First-principles data

HSE06 gives a neutral cobalt-on-platinum antisite defect (Co_Pt) in Sc2Co3Pt (space group P63/mmc) (36-atom simulation cell) a density of states within about 0.4 eV of the Fermi level of 0.386 states/eV per atom, a spin polarisation near the Fermi level of -11.51 %, a net spin moment of the cell of 23.46 μB and a largest spin moment on one atom of 1.867 μB.
r2SCAN gives TiPt12Sn3 (space group P4/mmm) a density of states within about 0.4 eV of the Fermi level of 0.337 states/eV per atom.
PBEsol gives an iron-for-copper substitution (Fe_Cu) in PdCu2In (space group P4/mmm) (1 in every 16 substituted) a density of states within about 0.4 eV of the Fermi level of 0.400 states/eV per atom, a spin polarisation near the Fermi level of -11.13 %, a net spin moment of the cell of 2.16 μB and a largest spin moment on one atom of 2.500 μB.
LDA gives neutral nitrogen in an interstitial position (N_i) in TaFe4Zn (space group F-43m) (24-atom simulation cell) a density of states within about 0.4 eV of the Fermi level of 0.891 states/eV per atom, a spin polarisation near the Fermi level of -10.96 %, a net spin moment of the cell of 21.56 μB and a largest spin moment on one atom of 1.579 μB.
r2SCAN gives Zr4Ti2BSb2 (space group Amm2) a density of states within about 0.4 eV of the Fermi level of 0.463 states/eV per atom and an energy of mixing from Ti6BSb2 and Zr6BSb2 in the P-62m structure of -25.37 meV/atom.
r2SCAN predicts that a neutral gold monovacancy (V_Au) (site 2 of 3) in Sr2Au4ZnGe3 (space group P-4m2) (30-atom simulation cell) has a density of states within about 0.4 eV of the Fermi level of 0.405 states/eV per atom.
PBEsol gives a neutral platinum-on-magnesium antisite defect (Pt_Mg) (next to 7 Pt and 1 Rh) in Mg3RhPt2 (space group P-3m1) (48-atom simulation cell) a density of states within about 0.4 eV of the Fermi level of 0.298 states/eV per atom.
r2SCAN predicts that a neutral gallium-on-titanium antisite defect (Ga_Ti) in Ti3Co2Ga3 (space group P31m) (24-atom simulation cell) has a density of states within about 0.4 eV of the Fermi level of 0.554 states/eV per atom.
OFR2 gives a neutral titanium monovacancy (V_Ti) (site 1 of 2) in Ti4InSnC2 (space group P-6m2) (32-atom simulation cell) a density of states within about 0.4 eV of the Fermi level of 0.410 states/eV per atom.
LDA predicts that HfNiGa (space group P-62m) has a density of states within about 0.4 eV of the Fermi level of 0.419 states/eV per atom.
PBEsol gives a neutral silicon monovacancy (v_Si) (next to 4 Si, 2 Ta, 1 Ti and 1 V) in TiTa2VSi8 (space group C2) (36-atom simulation cell) a density of states within about 0.4 eV of the Fermi level of 0.449 states/eV per atom.
PBEsol gives a bismuth-for-palladium substitution (Bi_Pd) (site 2 of 2) in TiAl3-type Pd3In (1 in every 24 substituted) a density of states within about 0.4 eV of the Fermi level of 0.477 states/eV per atom.